DFT results

When monoclinic Al₃InSb₆Sc₂ (Pm, monoclinic) is calculated with r²SCAN+SOC, the electronic density of states near the Fermi level (within about 0.4 eV) is 0.355 states/eV per atom. We ran MS2 on tetragonal C₂TaZr (P4mm, tetragonal) and found that its electronic density of states near the Fermi level (within about 0.4 eV) is 0.266 states/eV per atom. We ran BEEF-vdW on rhombohedral Al (aluminum) (R3̄m, rhombohedral) and found that its electronic density of states near the Fermi level (within about 0.4 eV) is 0.227 states/eV per atom. We ran HSE on orthorhombic Ni₂P₂Sm (Fmmm, orthorhombic) and found that its electronic density of states near the Fermi level (within about 0.4 eV) is 0.301 states/eV per atom and its maximum site-projected spin moment is 5.134 Bohr magnetons. When tetragonal AlGaGe₂Ta₈ (P422, tetragonal) is calculated with r²SCAN+SOC, the electronic density of states near the Fermi level (within about 0.4 eV) is 0.522 states/eV per atom. When trigonal Ge₄Se₇Te (P3m1, trigonal) is calculated with GGA-PBEsol (remark: doubtful), the electronic density of states near the Fermi level (within about 0.4 eV) is 0.363 states/eV per atom. We ran GGA-PBEsol on C3Si5Ge8 (R3m) and found that its electronic density of states near the Fermi level (within about 0.4 eV) is 0.115 states/eV per atom, its Voigt–Reuss–Hill shear modulus is 60.10 GPa, its Young's modulus E in the Hill approximation is 148.8 GPa, its elastic stiffness constant C11 is 165.5 GPa, its elastic stiffness constant C12 is 54.01 GPa and its elastic stiffness constant C13 is 47.40 GPa. When orthorhombic As₂B₅N₃ (Amm2, orthorhombic) is calculated with GGA-PBEsol, the electronic density of states near the Fermi level (within about 0.4 eV) is 0.128 states/eV per atom, the Voigt–Reuss–Hill shear modulus is 58.74 GPa, the Young's modulus E in the Hill approximation is 154.4 GPa, the highest Gamma-point phonon wavenumber of the calculated cell is 1407 cm-1, the Poisson's ratio from the Hill-averaged bulk and shear moduli is 0.315 and the polycrystalline longitudinal elastic wave velocity v_l is 7.590 km s⁻¹. When tetragonal AlRuTi (I4mm, tetragonal) is calculated with rev-vdW-DF2, the electronic density of states near the Fermi level (within about 0.4 eV) is 0.821 states/eV per atom, the spin polarization P close to the Fermi level is 2.52 % and the maximum site-projected spin moment is 0.446 Bohr magnetons. When LaYNb4Ru6 (I4/mmm) is calculated with HSE, the electronic density of states near the Fermi level (within about 0.4 eV) is 0.442 states/eV per atom, the Voigt–Reuss–Hill shear modulus is 72.61 GPa, the Young's modulus E in the Hill approximation is 191.6 GPa, the highest Gamma-point phonon wavenumber of the calculated cell is 288.5 cm-1, the mixing enthalpy with respect to P4/mmm YNb₂Ru₃ and P4/mmm LaNb₂Ru₃ is 15.59 meV/atom and the Poisson's ratio from the Hill-averaged bulk and shear moduli is 0.319. We ran GGA-PBEsol on triclinic Co₃Pt₃Ru₃TaV₂ (P1̄, triclinic) and found that its electronic density of states near the Fermi level (within about 0.4 eV) is 0.814 states/eV per atom, its Voigt–Reuss–Hill shear modulus is 170.9 GPa, its Young's modulus E in the Hill approximation is 429.0 GPa, its highest Gamma-point phonon wavenumber of the calculated cell is 271.1 cm-1, its mixing enthalpy with respect to Pmmm VRuCoPt and Pmmm TaRuCoPt is 12.09 meV/atom and its Poisson's ratio from the Hill-averaged bulk and shear moduli is 0.255. When V3Mo3Al2C4 (P-3m1) (on the lattice of Ta3Mo3Al2C4) is calculated with SOGGA, the electronic density of states near the Fermi level (within about 0.4 eV) is 0.741 states/eV per atom. We ran GGA-PBEsol on Nb3Au (Pm-3n) and found that its electronic density of states near the Fermi level (within about 0.4 eV) is 1.151 states/eV per atom, its Voigt–Reuss–Hill shear modulus is 69.25 GPa, its Young's modulus E in the Hill approximation is 186.4 GPa, its elastic stiffness constant C11 is 370.4 GPa, its elastic stiffness constant C12 is 116.8 GPa and its elastic stiffness constant C44 is 45.08 GPa. When Ti2RhPt (P4/mmm) is calculated with GGA-PBEsol, the electronic density of states near the Fermi level (within about 0.4 eV) is 1.056 states/eV per atom and the highest Gamma-point phonon wavenumber of the calculated cell is 288.0 cm-1. We ran LDA on orthorhombic B₈CaNb₂Zr (Immm, orthorhombic) and found that its electronic density of states near the Fermi level (within about 0.4 eV) is 0.161 states/eV per atom. When tetragonal AlPd₃ (P4/mbm, tetragonal) is calculated with HSE, the electronic density of states near the Fermi level (within about 0.4 eV) is 0.327 states/eV per atom.